At the DFT (r2SCAN) level, tetragonal scheelite BiVO4 in I41/a shows a density of 7.06 g/cm3, a decomposition energy ΔEd (compound minus competing phases) of -62 meV atom⁻¹ and a cohesive energy (E_coh) of 5.17 eV/atom. Experimentally, BiVO4 (pucherite, Pbcn) has a density of 6.69 g/cm³.
According to DFT (r2SCAN), tetragonal Mn₂PdGa in P4/nmm has a density of 8.18 g/cm3, a decomposition energy ΔEd (compound minus competing phases) of -2 meV atom⁻¹ and a total DOS at the Fermi energy of 0.34 per eV per atom.